CaYAgIn in F-43m, cubic / r2SCAN+rVV10 / energy of formation: -0.5 eV per atom
Y2GeS in I-42d / r²SCAN / energy of formation: -1.2 eV per atom
Rh4Ni in I4/m / LDA / energy of formation: 0.0 eV per atom
Ba6NaCd2In3 in Immm / HSE06 (remark: doubtful: it includes the strain energy of another functional's geometry) / energy of formation: -0.3 eV per atom
half-Heusler ZrIrAs / MACE-MPA-0 (machine-learned potential) / energy of formation: -0.9 eV per atom
AgBi3S6 in P-1, triclinic / PBEsol / energy of formation: -0.2 eV per atom
Rb2PdH6 in Fm-3m, cubic / r2SCAN+SOC (remark: doubtful: it includes the strain energy of another functional's geometry) / energy of formation: -0.3 eV per atom
ordered Cs0.5K1.5AuBi in Pm, monoclinic / r²SCAN / energy of formation: -0.5 eV per atom
MnZnSe2 in R-3m, rhombohedral / HSE06 (remark: not the ground state) / energy of formation: -0.8 eV per atom
ordered Ba0.5Sr0.5Ga2 in P6/mmm, hexagonal / PBEsol / energy of formation: -0.5 eV per atom
ordered In0.4Al0.6Sb in R3m, rhombohedral / PET-MAD-S 1.6 (machine-learned potential) / energy of formation: -0.2 eV per atom
Ti4S3O3 in C2, monoclinic / r²SCAN (remark: doubtful) / energy of formation: -2.2 eV per atom